Simulation summary

crystal & symmetry & system & method & remark & result \\
\hline
Ta$_{2}$NbW$_{3}$C$_{3}$ & P3m1 & - & PET-OMat-S (machine-learned potential) & - & lowest optical phonon at the zone centre (negative if imaginary) 48.42 cm⁻¹ \\
NiPd$_{3}$Zn$_{4}$As$_{4}$ & P$\bar{4}$3m & - & HSE06 & - & bulk modulus 114 GPa \\
Pt$_{8}$SnGe & C2/m & - & HSE03 & - & volume 16.9 Å³/atom \\
YHTeSe & Pm & - & HSE06+D3 & - & computed band gap 1.68 eV \\
Cu$_{3}$PTe$_{4}$ & P$\bar{4}$3m & - & r2SCAN & - & volume 25.7 Å³/atom \\
LiGaSSe & I2$_{1}$2$_{1}$2$_{1}$ & under biaxial strain of -3% in the (010) plane & PBEsol+D3 & - & energy relative to the unstrained cell 7.834 meV/atom; mean in-plane stress, positive in tension -2.034 GPa \\
Mg$_{2}$STe & R$\bar{3}$m & - & PBEsol & - & volume 21.4 Å³/atom \\
In4As3Sb & R3m & - & GFN1-xTB (tight binding) & without LO-TO splitting & highest zone-center phonon frequency 228 cm-1 \\